{"formula": "bare W(110) slab", "case": "surface W atom (bonded to 10 W, and to O and C of the adsorbate; 0.1 Å above the adsorbate-free surface's top heavy atom; one of 2 alike) beside intact adsorbed RuCpEt(CO)2, coverage 0.88 per nm²", "xc": "PBEsol ΔSCF on r²SCAN+rVV10 geometries", "remark": "its lab check passed, but had no case like this", "E_B(W 4f7/2) (E_F = 0, calibrated to one experimental line) [eV]": 31.32, "W 4f7/2 core-level shift with respect to the substrate line [eV]": -0.07}